DFT results

Task: estimate the HSE result for Li1 Mo2 Na1 O12 V2 (#146).
Answer: computed electronic band gap 3.6 eV

Q: What does r²SCAN give for a (110)-oriented beta′-MgAg surface?
A: The work function is 4.1 eV.

Q: What does Boltzmann equation in r²SCAN+U give for K2Cu3(SeO3)4 (P-1) (temperature: 300) (remark: without scattering by spins)?
A: The κl,avg at T = 300 K from r²SCAN+U is 1.04 W/m·K, the r2SCAN+U BTE phonon thermal conductivity κph in the direction of poorest heat conduction at 300 K is 0.64 W/m·K and the lattice thermal conductivity anisotropy κ_max/κ_min at 300 K (r2SCAN+U, BTE) is 2.59.

Task: estimate the r²SCAN result for a (010)-oriented O9 Re2 Zn2 surface (#12).
Answer: surface energy σ 0.2 J m⁻²

Task: estimate the r²SCAN result for Ga1 Li1 O6 Ti2 (#8).
Answer: ΔHf -2.9 eV per atom

Task: estimate the r²SCAN+U result for Ag3Cu8AuO6 (C2/m).
Answer: cell volume per atom 14 A^3/atom

Task: estimate the r²SCAN result for a (130)-oriented P1 Ta1 V2 surface (#63).
Answer: surface energy σ 2.5 J m⁻²

Task: estimate the r²SCAN result for Ag4 In8 Sr1 (#139).
Answer: magnetization M 0.0 μB/atom

Task: estimate the r²SCAN with the gap of HSE06, with independent particles result for ZrTiNb2O6N2 (P-1).
Answer: thin-film extinction coefficient (k) at λ = 532 nm 0.00 and refractive index n of the film at 532 nm 2.75

Task: estimate the G0W0@r²SCAN result for O3 Rh1 Sc1 (#161).
Answer: hole Fermi-surface complexity factor from one-shot GW 2.9, single-shot GW effective mass of holes in the lightest direction 5.75 m_0, maximum directional hole effective mass (G₀W₀) 6.14 m_0, assured Nv*K* for holes from single-shot GW 2.9 and assured valence-band density of states effective mass in the G0W0 approximation 7.72 m_0

Q: What does HSE give for Ba2 O6 Po1 Zr1 (#225)?
A: The computed smallest direct band-gap energy Eg,dir is 3.99 eV and the computed band gap including spin-orbit coupling is 2.88 eV.

Q: What does r²SCAN give for the (112) surface of HfAl2Ge (I4/mmm)?
A: The surface energy σ is 1.1 J m⁻².

Task: estimate the r²SCAN with the gap of HSE06, with independent particles result for Cd2 I6 Zn1 (#68).
Answer: thin-film extinction coefficient (k) at λ = 193 nm 0.69 and refractive index n of the film at 193 nm 2.26

Q: What does r²SCAN+U give for Ag4 Mn3 O8 (#92) (temperature: 300)?
A: The four-phonon contribution to the total scattering rate of heat-carrying phonons at 300 K (BTE, r2SCAN+U) is 11.9 % and the mean free path at which the normalized cumulative κph reaches 0.5 at 300 K in r²SCAN+U BTE calculations is 1.1 nm.

Task: estimate the r²SCAN result for Pb4Cu2Se3S2 (P-3m1).
Answer: cell volume per atom 25 A^3/atom

Task: estimate the r²SCAN result for Ga1 La1 O5 Sn1 (#55).
Answer: cell volume per atom 13 A^3/atom